DFT results

[PBE+D3(BJ)] hexagonal AlAg(11-20) slab (P-6m2, #187), d_slab = 8.9 Å (remark: doubtful: it includes the strain energy of another functional's geometry): surface energy = 1.34 J/m2
[WC] Ni (Fm-3m), (111) surface, 4.1 Å film (remark: doubtful: it includes the strain energy of another functional's geometry): surface energy = 2.25 J/m2 [measured: Ni (Fm-3m): mean surface energy = 2.3 J/m²]
[MACE-MPA-0 (machine-learned potential)] Ga2GeSiO7 (Cm), (010) surface, 4.1 Å film: surface energy = 1.67 J/m2
[LDA] WC-type NbN (P-6m2), (11-20) surface, 7.3 Å film (remark: doubtful: it includes the strain energy of another functional's geometry): surface energy = 3.65 J/m2